Computed values

r²SCAN+rVV10 run on Ba4AsOTe (Cmcm) finished: Ba 5d partial density of states at the Fermi level per eV per Ba atom = 0.88, As 4s partial density of states at the Fermi level per eV per As atom = 0.011, As 4p partial density of states at the Fermi level per eV per As atom = 0.11, O 2p partial density of states at the Fermi level per eV per O atom = 0.062, Te 5s partial density of states at the Fermi level per eV per Te atom = 0.012, Te 5p partial density of states at the Fermi level per eV per Te atom = 0.052
DFT (r2SCAN) run on monoclinic PdPtF₅ (C2/c) finished: D(EF) = 0.12 per eV per atom